DFT results

At the PBEsol level, the point defect P(Bi) in indium bismuthide (InBi) [P4/nmm, #129] (25% P) shows a density of states within about 0.4 eV of the Fermi level of 0.386 states/eV per atom.
At the HSE06 level, the point defect S(O) (site 1 of 3) in magnesia (MgO) [Ibam, #72] (1 in 24) (remark: doubtful: it includes the strain energy of another functional's geometry) shows a substitution energy of 4.60 eV.
At the PET-OMat-S (machine-learned potential) level, Ta2W3Mo2 [R-3m, #166] shows a lowest optical phonon at the zone centre (negative if imaginary) of 132.0 cm⁻¹.
According to OFR2, the point defect P(O) (site 2 of 4) in lanthanum vanadate (LaVO4) [P21/c, #14] (1 in 16) has a net spin moment of the cell of 1 μB and a largest spin moment on one atom of 0.596 μB.